r2SCAN+rVV10 gives Ag3TaF8 in C222 an average electron effective mass of 0.84 m₀.
r2SCAN+rVV10 predicts that Na3NdTm2Se6 in C2/m, #12 has an average electron effective mass of 0.50 m₀.
r2SCAN+rVV10 gives Na2LaBiSe4 in P2/m an average electron effective mass of 0.34 m₀.
r2SCAN+rVV10 predicts that fcc Ar in Fm-3m has an average electron effective mass of 0.55 m₀. In the lab, it shows an electron mass of 0.5 m_e (solid, from Wannier series of Xe impurity, impurity exciton spectra).
r2SCAN+U gives RbUTiO5 in C2/c an average electron effective mass of 5.10 m₀.
r²SCAN gives BaMoTeO5F2 in P21/c, #14 an average electron effective mass of 4.30 m₀.
r2SCAN+rVV10 predicts that HgCdBr2 in R-3m, #166 has an average electron effective mass of 0.28 m₀.
r²SCAN predicts that RbTmP4O12 in P21/c, #14 has an average electron effective mass of 0.53 m₀.
r²SCAN gives Na2Li2CeO4 in C2/m, #12 an average electron effective mass of 22.00 m₀.
r2SCAN+U+rVV10 predicts that Rb2NiAuBr6 in I4/mmm, #139 has an average electron effective mass of 1.50 m₀.
r2SCAN+rVV10 predicts that Tl2UGeTe4 in P2/m, #10 has an average electron effective mass of 5.10 m₀.
r2SCAN+U predicts that LiGe2MoO6 in C2/c, #15 has an average electron effective mass of 0.48 m₀.